compound & symmetry & functional & result \\
\hline
tetragonal InZrSc2O & P4/mmm & r2SCAN & average QTAIM atomic volume of Sc 12.4 Å^3; average QTAIM atomic volume of Zr 18.3 Å^3; average QTAIM atomic volume of In 33.9 Å^3; average QTAIM atomic volume of O 11.5 Å^3 \\
hexagonal SnIrHo & P-62m & r2SCAN & σ_abs/V for a small spherical nanoparticle in water at λ = 400–700 nm 11 μm²/μm³; σ_abs/V for a small spherical nanoparticle in water at λ = 700–1350 nm 7.0 μm²/μm³ \\
monoclinic Al2Zn2S5 & P21 & r2SCAN & bulk modulus B 47 GPa \\
monoclinic SrBOF3 & P21/c & r2SCAN & C11 84.6 GPa; C12 21.8 GPa; C13 39.1 GPa; C22 70.8 GPa; C23 58.2 GPa; C33 188 GPa \\